Calculated properties

Crystal & Symmetry & Case & Theory & Remark & Highest spin moment of any atom [Bohr magnetons] \\
\hline
PbRuTeO6 & P312 & - & hybrid DFT (HSE06) & - & 1.536 \\
Ru2Co3 & Immm & (001) surface, 12.6 Å film & HISS & - & 2.368 \\
Cd2Mn3O8 & C2/m & (110) surface, 5.0 Å film & hybrid DFT (HSE06) & not the ground state & 2.821 \\
potassium lithium rhodium fluoride KLiRhF6 & P312 & (11-20) face, 10.5 Å thick film & DFT-PBEsol & - & 0.604 \\
hafnium tungsten titanium oxide Hf2WTiO8 & Pm & Cl dopant on an O site (site 6 of 8), substitution level 1/16 & hybrid DFT (HSE06) & - & 1.536 \\
Ga4P3As & R3m & neutral Ga vacancy (site 5 of 8), calculated in a cell of 48 atoms & DFT (r2SCAN) & - & 0.372 \\
chromium tin sulfide Cr4SnS8 & F-43m & (001) face, 5.0 Å thick film & hybrid DFT (HSE06) & - & 2.981 \\
NaMnCl3 & R-3 & - & DFT-PBEsol & - & 4.446 \\
potassium sodium chromium hydride K2NaCrH6 & Fm-3m & - & DFT (r2SCAN) & - & 3.024 \\
MnCO3 & P2/c & (010) surface, 14.3 Å film & hybrid DFT (HSE06) & not the ground state & 4.489 \\
cubic SrTiO3 & Pm-3m & C dopant on an O site, substitution level 1/24 & DFT (r2SCAN) & doubtful & 1.031 \\
K2NaCuF6 elpasolite & - & - & GAM & - & 1.006 \\